DFT results

Task: estimate the rev-vdW-DF2//r2SCAN+rVV10 result for the reaction C4H9S* + H2O → BuSH + OH* at a full inhibitor layer of butanethiol (bound by BuSH + OH* → C4H9S* + H2O; 3.0 per nm²) on m-ZrO₂(1̄11) hydroxylated with 4.5 bridging OH nm⁻² (1.33 nm² cell) (remark: r2SCAN+rVV10 missed its lab check on layers' densities and losses).
Answer: activation barrier from the adsorbed state 0.57 eV, transition-state energy referenced to the reactants at infinite separation -0.22 eV, reaction energy with the products still adsorbed, referenced to the separated reactants -0.42 eV, net reaction energy with reactants and products at infinite separation 0.51 eV and desorption energy of the gaseous by-product 0.93 eV

Q: What does ωB97M-V//ωB97X-D3(BJ) give for gaseous MoO2Cl (name: chlorodioxomolybdenum) (remark: not checked against measurements; a ground state's spin is unsure)?
A: The adiabatic electron affinity E_ea is 2.57 eV and the E(neutral) − E(anion) at the anion's equilibrium geometry is 2.95 eV.